crystal & space group & method & result \\
\hline
CdGd$_{3}$O & #166 & SevenNet-0 (machine-learned potential) & bulk modulus B 66 GPa \\
ordered Zr$_{0.5}$Ti$_{3.5}$AuAg & #107 & PBEsol & average DOS within approximately ±0.4 eV of the Fermi level 0.764 states/eV per atom \\